First-principles data

PBEsol run on α-cristobalite SiO2(101) with a single-silanol density of 4.9 nm⁻², band of the Hf-N stretch of NH bonded to Hf and N (mixed with the motion of the slab's own bonds; one mode per cell) at the reacting site after the step O-HfCl3* + Me2NNH2 → O-HfCl2(NHNMe2)* + HCl (earlier: HfCl4 binds at O-H and loses Cl as HCl), slab model with a cell area of 1.6 nm² (remark: such values missed their lab check in r2SCAN+rVV10; the product may have lower forms; less sure, as it couples to atoms that were held) finished: vibrational frequency in the harmonic approximation = 650 1/cm